Computed values

[PBEsol] Pt diffusion in bulk hcp Ru (remark: the same calculation in r2SCAN missed its lab check): Em of the substitutional Pt–Ru vacancy pair = 2.51 eV
[r²SCAN] a regular Si-O bond near the interface of SiO2 on GaN(1-100), 1.3 Å into the amorphous SiO2 from interface 1, total charge 0, reaction: Si-O + H2O → Si-OH + H-O (remark: one path at one site in one model; the bonds that change differ from those named; may include a change elsewhere in the stack; not checked against measurements): activation energy of the forward reaction = 2.15 eV, reverse barrier = 2.49 eV, reaction energy = -0.34 eV
[PBEsol on HSE06 geometries] monoclinic HfO2 (P21/c), complex formed by a F interstitial and substitutional Nb on the Hf site (F_i–Nb_Hf), charge -1, spin 1/2, about C1 symmetry, nucleus: O with 3 Hf at 2.16 to 2.28 Å and 1 Nb at 2.18 Å, 2.18 Å from the atom with the most spin: ¹⁷O isotropic hyperfine coupling constant = 1.73 MHz, electron–nuclear dipolar coupling constant T for ¹⁷O (A∥ = A_iso + 2T) = -4.38 MHz, ¹⁷O NQCC = -0.93 MHz, atomic spin population (Voronoi partitioning) = 0.040 electrons
[RPBE//r2SCAN+rVV10] α-AlF3(01-12), six-coordinated site, ligand transfer F* + SnCl4 → Cl* + SnFCl3, which hands Cl to a top Al atom (originally bonded to 6 F), 1.92 nm² cell (remark: not checked against measurements): adsorption energy E_ads prior to reaction, with negative values for exothermic adsorption = 0.19 eV, ΔE_rxn (separated reactants → separated products) = 0.72 eV, reaction energy before product desorption, relative to the separated reactants = 0.05 eV, desorption energy of the gaseous reaction product = 0.66 eV
[HSE06 on r2SCAN geometries] cubic Si (Fd-3m), interstitial nickel atom at a 90° Shockley partial dislocation, Burgers vector 1/6⟨112⟩, line along ⟨110⟩, glide plane (111), core structure: glide set, with the single-period reconstruction, one defect per 15.4 Å of line (remark: the same calculation in r2SCAN missed its lab check; the clean core has a lower form, which was corrected for): dislocation binding energy of the defect with charge 0, positive if attractive = 0.61 eV
[r²SCAN] amorphous In-Ga-Zn oxide (In:Ga:Zn = 1:2:1), O atom (bonded to 1 In, 2 Ga and 1 Zn; 2.97 Å from the defect) at an O vacancy (charge +2; the missing O was bonded to 1 In, 1 Ga and 1 Zn; nearest metals Zn at 2.4 Å, Ga at 2.8 Å, In at 2.9 Å, Ga at 3.1 Å and Ga at 3.2 Å) (remark: not checked against measurements; a learned potential made the glass; without the cell's charged background, about 0.2 eV higher per unit of positive charge; with the core hole its sign may differ): O 1s XPS binding energy shift (initial-state approximation) referenced to the mean of all O sites in the defect-free film = 0.53 eV, change in the atom's initial-state O 1s binding energy on introducing the defect = 0.25 eV
[r2SCAN+rVV10] GaN(10-10) clean surface, reaction SiH2Cl2(g) → SiH2Cl* + Cl* (dissociative adsorption; SiH2Cl goes to the Ga atom and Cl to the N atom) at two top atoms that face each other across a trough (bare Ga and bare N), 1.32 nm² cell: net Bader charge of the reacting Ga atom at the saddle point = 1.50 e, net Bader charge of the reacting N atom at the saddle point = -1.23 e, net Bader charge of the reacting Si atom at the saddle point = 1.84 e, net Bader charge of the reacting Cl atom at the saddle point = -0.20 e
[r²SCAN] amorphous mixed oxide of indium, gallium and zinc in the atomic proportions 1:3:6, Zn atom (with a share of the trapped electrons; neighbours O at 1.94, 1.96 and 2.09 Å; nearest metal Ga at 2.43 Å; 4.21 Å from the defect) at interstitial H (charge -1; as a hydroxyl; nearest metals Ga at 2.5 Å, Zn at 2.5 Å, In at 3.0 Å, In at 3.0 Å and Ga at 3.0 Å) (remark: a learned potential made the glass; it may ionize in a larger cell; metals trap two of the electrons, and in HSE06 such forms are almost never as stable as charge +1): change in s-orbital occupation in the atomic sphere relative to the same atom in the defect-free structure = 0.06
[rev-vdW-DF2] isolated P adatom on clean β-Mo2N(001): shortest adatom–Mo bond length at the global-minimum site = 2.49 Å, height above the topmost atom of the clean surface at the most stable adsorption site = 1.17 Å, Bader charge q in the most favorable site = -0.73 e, adatom local spin magnetic moment, magnitude, by Hirshfeld analysis at the energetically most favourable site = 0.00 μ_B
[LC-ωPBE-D3(BJ)/SMD//B3LYP-D4] aqueous GeH(SiH3)2-OH + HF2⁻ reaction (Ge–O cleavage, SiGe cluster model), 3 further explicit waters, etchant at 1 mol/L, associative path (remark: this method missed its lab check): effective activation Gibbs energy at 25 °C (maximum rise above the lowest preceding minimum, reactants included) = 45.2 kJ/mol, log10 of the pseudo-first-order Eyring rate constant per bond in s⁻¹ at 25 °C and 1 mol/L etchant = 4.9
[DLPNO-CCSD(T)/CBS//B3LYP-D4 plus ωB97M-V/SMD solvation] Si-C bond-breaking step in the wet etch of Si(OH)2F-CH3 (low-k organosilicate glass cluster model) by aqueous F⁻ with NH4⁺, 3 further explicit waters, etchant at 1 mol/L, its parts already together, associative path (remark: this method missed its lab check): effective activation Gibbs energy at 25 °C (maximum rise above the lowest preceding minimum, reactants included) = 173.2 kJ/mol, log10(k_Eyring/s⁻¹) per bond at 25 °C with 1 mol/L pre-associated etchant = -17.5
[LDA] RP Sr4Zr3O10, (001) film at -2% biaxial strain, space group P21/c, the ideal Ruddlesden-Popper cell's axes a ≤ b (remark: the same calculation in PBEsol on the r2SCAN+rVV10 structure missed its lab check; the Ruddlesden-Popper cell can't hold tilts that may lower it): ε∞,aa = 4.48, high-frequency dielectric constant along b = 4.48, optical dielectric constant along the c axis = 4.44
[r2SCAN+rVV10] polar orthorhombic (Pca21) ZrO2 with Ti on 12.5% of the cation sites, (111) film at +2% biaxial strain, one quasi-random Zr28Ti4O64 cell, uniform polarization reversal with oxygen crossing the cation planes, through Pbcm (remark: the polar phase is strongly distorted): mean anion displacement relative to the cations = 0.879 Å, average dynamical charge per anion along the switching path = -2.04 e
[PBEsol ΔSCF on r2SCAN+rVV10 geometries] bare Al(111) surface, surface Al atom (bonded to 6 Al, and to C of the adsorbate; 0.6 Å above the adsorbate-free surface's top heavy atom; one of 2 alike) beside the adsorbed product of the step AlMe2* → AlMe* + Me* (earlier: AlMe3 monomer dissociates at its bond to Me), coverage 0.91 per nm² (remark: its lab check passed, but had no case like this; the product may have lower forms): binding energy of the Al 2p3/2 photoemission line (zero at the Fermi level, calibrated using one measured line) = 72.66 eV, Al 2p3/2 core-level shift with respect to the substrate line = 0.02 eV
[r²SCAN] Mg diffusion along the Σ17 (410)[001] symmetric tilt grain boundary in fcc Cu (remark: this method missed its lab check): Q ∥ [1-40] (incl. any defect formation) = 2.23 eV
[HSE06] cubic GaAl3P4 (P-43m), substitutional Cu on the Al site (CuAl), an ordered alloy: nearest-neighbour Cu–P distance, charge state -2 = 2.31 Å, off-center displacement of Cu (charge state -2) = 0.01 Å